Calculated properties

formula  functional  remark  electron barrier [eV]  hole barrier [eV]
Mn5Si3-type Ti5Si3(10-10) on a bixbyite Dy2O3(110) substrate  r²SCAN+rVV10 with HSE06 band edges  this method failed a lab check: a barrier's change between two metals on one substrate; 4f levels left out  0.81  4.68